AgRu(PO4)2 (space group C2/m) by DFT-r2SCAN → net magnetization 0.00 μB per atom
rhombohedral Ag1 Ba1 F6 (space group No. 166) by DFT-r2SCAN → net magnetization 0.12 μB per atom